compound  symmetry  method  frequency of ⁹³Nb's highest NQR line [MHz]
monoclinic Ti5NbC5  C2/m  r2SCAN+rVV10  1.96
Ti3NbC4  Cmmm  r2SCAN+rVV10  0.99